DFT results

half-Heusler TiIrAs in F-43m was studied in HSE06, where its electronic dielectric constant equals 15.2, its refractive index equals 3.90, its linear birefringence equals 0.000, its below-gap reflectance equals 0.350 and its electronic polarizability volume equals 10.1 Å³ per formula unit.

Within r2SCAN, LaSiO3F in P-62c is found to have an electronic dielectric constant of 3.11, an ionic dielectric constant of 8.51, a refractive index of 1.76, a linear birefringence of 0.001, a below-gap reflectance of 0.076 and an electronic polarizability volume of 7.78 Å³ per formula unit.

CuIn2PS2 in I-4m2 was studied in HSE06, where its electronic dielectric constant equals 7.62, its refractive index equals 2.76, its linear birefringence equals 0.014, its below-gap reflectance equals 0.219 and its electronic polarizability volume equals 22.4 Å³ per formula unit.

potassium triselenide (K2Se3) in Cmc2_1 was studied in HSE06, where its electronic dielectric constant equals 5.07, its refractive index equals 2.25, its linear birefringence equals 0.727, its below-gap reflectance equals 0.148 and its electronic polarizability volume equals 20.5 Å³ per formula unit.